- InAl2NP2 [No. 119], neutral aluminum antisite on the phosphorus site (Al_P), 30-atom supercell: r2SCAN mean outward NN displacement Δr around the defect 0.089 Å, largest atomic shift in the host crystal 0.305 Å
- Fe4PtNi3 [P4/mmm], neutral Fe vacancy, 32-atom cell: r2SCAN mean outward NN displacement Δr around the defect -0.048 Å, largest atomic shift in the host crystal 0.154 Å
- Ti4NiAgAl6 [No. 44], neutral nickel antisite on the aluminum site (Ni_Al) (site 4 of 6), 24-atom supercell: r2SCAN mean outward NN displacement Δr around the defect -0.079 Å, largest atomic shift in the host crystal 0.283 Å
- NbW3S5Se3 [P3m1], neutral Nb-on-W antisite (site 3 of 3), 36-atom cell: r2SCAN+D3(BJ) mean outward NN displacement Δr around the defect 0.033 Å, largest atomic shift in the host crystal 0.051 Å
- SrBi2ZrO6 [No. 146], neutral strontium monovacancy (V_Sr), 40-atom supercell: HSE06 mean outward NN displacement Δr around the defect 0.222 Å, largest atomic shift in the host crystal 1.108 Å
- La6GeP2Te3 [P-1], neutral La vacancy (next to 2 Ge, 1 P and 3 Te), 36-atom cell: r2SCAN mean outward NN displacement Δr around the defect 0.064 Å, largest atomic shift in the host crystal 0.185 Å
- TiMo3S2Te6 [No. 156], neutral sulfur monovacancy (V_S) (site 1 of 2), 36-atom supercell: r2SCAN+rVV10 (remark: doubtful: a reported test of magnetic order or of stability may not show what is said of it) mean outward NN displacement Δr around the defect 0.505 Å, largest atomic shift in the host crystal 1.699 Å
- GaAl2N3 [No. 119], neutral gallium antisite on the nitrogen site (Ga_N) (next to 2 Al and 2 Ga), 54-atom supercell: r2SCAN mean outward NN displacement Δr around the defect 0.290 Å, largest atomic shift in the host crystal 0.300 Å
- ScHfN2 [No. 166], neutral hafnium antisite on the scandium site (Hf_Sc), 28-atom supercell: r2SCAN mean outward NN displacement Δr around the defect -0.016 Å, largest atomic shift in the host crystal 0.018 Å
- Cs3PdH5 [No. 127], neutral palladium monovacancy (V_Pd), 36-atom supercell: r2SCAN mean outward NN displacement Δr around the defect -0.543 Å, largest atomic shift in the host crystal 0.735 Å
- Ag2SnSe3 [Fdd2], neutral Ag vacancy (site 3 of 3), 24-atom cell: PBEsol mean outward NN displacement Δr around the defect -0.229 Å, largest atomic shift in the host crystal 0.391 Å
- In2Ga6P7As [Cm], neutral P-on-Ga antisite (site 4 of 4), 32-atom cell: PBEsol mean outward NN displacement Δr around the defect -0.008 Å, largest atomic shift in the host crystal 0.119 Å
- NbCrCo [Amm2], neutral Nb-on-Co antisite (next to 4 Co, 2 Cr and 6 Nb), 36-atom cell: r2SCAN mean outward NN displacement Δr around the defect 0.077 Å, largest atomic shift in the host crystal 0.119 Å
- In2GaP3 [Cm], neutral In vacancy (site 3 of 4), 36-atom cell: r2SCAN mean outward NN displacement Δr around the defect -0.224 Å, largest atomic shift in the host crystal 0.344 Å
- Fe14GaGe [Cmmm], neutral Fe vacancy (site 2 of 6), 32-atom cell: r2SCAN mean outward NN displacement Δr around the defect -0.117 Å, largest atomic shift in the host crystal 0.148 Å
- Ga3Al2B3P8 [No. 16], neutral boron antisite on the aluminum site (B_Al), 32-atom supercell: r2SCAN mean outward NN displacement Δr around the defect -0.248 Å, largest atomic shift in the host crystal 0.271 Å
- TiZn6 [No. 166], neutral zinc monovacancy (V_Zn) (next to 1 Ti and 10 Zn), 28-atom supercell: r2SCAN mean outward NN displacement Δr around the defect 0.035 Å, largest atomic shift in the host crystal 0.239 Å
- ordered Mg0.875Zn0.125 [No. 187], neutral zinc monovacancy (V_Zn), 48-atom supercell: r2SCAN mean outward NN displacement Δr around the defect 0.033 Å, largest atomic shift in the host crystal 0.039 Å
- Fe10GaAl5 [C2], neutral Al vacancy (next to 8 Fe and 2 Ga), 32-atom cell: PBEsol mean outward NN displacement Δr around the defect -0.049 Å, largest atomic shift in the host crystal 0.306 Å
- CoCuSnBi [No. 156], neutral copper monovacancy (V_Cu), 36-atom supercell: r2SCAN mean outward NN displacement Δr around the defect -0.036 Å, largest atomic shift in the host crystal 0.111 Å
- NiCu5Al4 [No. 8], neutral aluminum antisite on the copper site (Al_Cu) (next to 6 Al, 4 Cu and 2 Ni), 30-atom supercell: r2SCAN mean outward NN displacement Δr around the defect 0.037 Å, largest atomic shift in the host crystal 0.167 Å
- Pb5Sn3Te8 [No. 65], neutral tellurium monovacancy (V_Te) (site 1 of 5), 32-atom supercell: r2SCAN mean outward NN displacement Δr around the defect -0.180 Å, largest atomic shift in the host crystal 0.708 Å
- Al8PAs5Sb2 [Pm], neutral Al vacancy (site 7 of 8), 64-atom cell: r2SCAN mean outward NN displacement Δr around the defect -0.042 Å, largest atomic shift in the host crystal 0.158 Å
- Pd6Ag5Sn [No. 10], neutral silver antisite on the palladium site (Ag_Pd) (next to 6 Ag, 4 Pd and 2 Sn), 24-atom supercell: r2SCAN mean outward NN displacement Δr around the defect 0.016 Å, largest atomic shift in the host crystal 0.085 Å